Calculations on Pt2Te2SeS (space group P3m1) with DFT (LDA) (remark: doubtful: it includes the strain energy of another functional's geometry) yield a ΔE_f of -0.4 eV per atom.
With BLYP, we obtain for SrAlSn (space group No. 187) (remark: doubtful: it includes the strain energy of another functional's geometry) a ΔE_f of -0.4 eV per atom.
Calculations on La2PbGeO6 (space group P4/mmm) with MACE-MPA-0 (machine-learned potential) yield a ΔE_f of -2.0 eV per atom.
With SevenNet-0 (machine-learned potential), we obtain for Co₃Al (space group No. 164) a ΔE_f of -0.1 eV per atom.
With DFT-PBEsol, we obtain for ScZrC₂ (space group No. 166) a ΔE_f of -0.6 eV per atom.
Calculations on WSeO₆ (space group No. 51) with DFT-PBE yield a ΔE_f of -1.0 eV per atom.
Calculations on TaWCrN3 (space group P-6) with MACE-MPA-0 (machine-learned potential) yield a ΔE_f of -0.4 eV per atom.
With SevenNet-l3i5 (machine-learned potential), we obtain for BiNbO₄ (space group No. 65) a ΔE_f of -1.9 eV per atom.
Calculations on BaPbZr₂O₆ (space group No. 25) with SevenNet-l3i5 (machine-learned potential) yield a ΔE_f of -2.8 eV per atom.
With WC, we obtain for Ir₂Cu₃Al₃ (space group No. 12) (remark: doubtful: it includes the strain energy of another functional's geometry) a ΔE_f of -0.4 eV per atom.
With PET-OMat-S (machine-learned potential), we obtain for TaNbVN₃ (space group No. 156) a ΔE_f of -1.1 eV per atom.
Calculations on NbReS₂Se₂ (space group No. 8) with PET-MAD-S 1.6 (machine-learned potential) (remark: doubtful: it includes the strain energy of another functional's geometry) yield a ΔE_f of -0.8 eV per atom.